monoclinic C₉H₁₃N₅O₅ [#4] by HSE06 hybrid DFT => computed energy gap 3.58 eV
triclinic CaNi₂O₁₄P₄ [#1] by r²SCAN+U shifted to the HSE06 gap => long-wavelength refractive index 2.29, optical dielectric constant 5.26, n at 589 nm 1.58, birefringence in the long-wavelength limit 1.130, optical birefringence at 589 nm 0.827, direct-transition absorption onset at α = 1 × 10⁴ cm⁻¹ 1.12 eV
orthorhombic H₃IrSc [#63] by r2SCAN meta-GGA => number of electrons in occupied 3d states per Sc atom 1.8, E_F-referenced center of mass of the occupied Sc 3d partial DOS -3.87 eV, number of electrons in occupied 5d states per Ir atom 8.0, E_F-referenced center of mass of the occupied Ir 5d partial DOS -3.79 eV, number of electrons in occupied 1s states per H atom 1.2, E_F-referenced center of mass of the occupied H 1s partial DOS -6.90 eV
cubic AuCuGaTi [#216] by r2SCAN meta-GGA => avg. Bader vol. (Ti) 10.2 Å3, avg. Bader vol. (Cu) 12.7 Å3, avg. Bader vol. (Au) 21.3 Å3, avg. Bader vol. (Ga) 15.9 Å3